Simulation summary

When the gas-phase reaction LaHCl2 → LaCl2 + H is calculated with PBE0-D3(BJ), the d(La-H) to the leaving ligand in the reactant is 2.079 Å, the Wiberg-Mayer bond order to the leaving group (total) is 0.86, the relaxed force constant of the bond that breaks is 109 N/m, the Bader fragment charge of the leaving ligand before dissociation is -0.62 e and the electronic dissociation energy to unrelaxed fragments is 285 kJ mol⁻¹.